Be3ZnSTeSe2 (Cm) was studied in HSE03 (remark: doubtful: it includes the strain energy of another functional's geometry), where its energy of mixing from Be3ZnSSe3 and Be3ZnSTe3 in the R3m structure equals 22.13 meV/atom.